DFT results

According to r2SCAN, the Ni-Ir-Ga compound NiIr2Ga3 (P-3m1) has a PDOS(E_F) of nickel 3d orbitals per eV per atom of Ni of 0.39, a PDOS(E_F) of iridium 5d orbitals per eV per atom of Ir of 0.26, a PDOS(E_F) of gallium 4s orbitals per eV per atom of Ga of 0.053 and a PDOS(E_F) of gallium 4p orbitals per eV per atom of Ga of 0.11.
According to r2SCAN, the Ca-Ni-Ga compound CaNiGa5 (P4/mmm) has a PDOS(E_F) of calcium 3d orbitals per eV per atom of Ca of 0.24, a PDOS(E_F) of nickel 3d orbitals per eV per atom of Ni of 0.33, a PDOS(E_F) of gallium 4s orbitals per eV per atom of Ga of 0.062 and a PDOS(E_F) of gallium 4p orbitals per eV per atom of Ga of 0.21.
According to r2SCAN, CaIrGe2Si (I4mm) has a PDOS(E_F) of calcium 3d orbitals per eV per atom of Ca of 0.19, a PDOS(E_F) of iridium 5d orbitals per eV per atom of Ir of 0.36, a PDOS(E_F) of germanium 4s orbitals per eV per atom of Ge of 0.052, a PDOS(E_F) of germanium 4p orbitals per eV per atom of Ge of 0.21 and a PDOS(E_F) of silicon 3p orbitals per eV per atom of Si of 0.41.
According to r2SCAN, CrFe3Rh4 (P4/mmm) has a PDOS(E_F) of chromium 3d orbitals per eV per atom of Cr of 1.35, a PDOS(E_F) of iron 3d orbitals per eV per atom of Fe of 0.44 and a PDOS(E_F) of rhodium 4d orbitals per eV per atom of Rh of 0.35.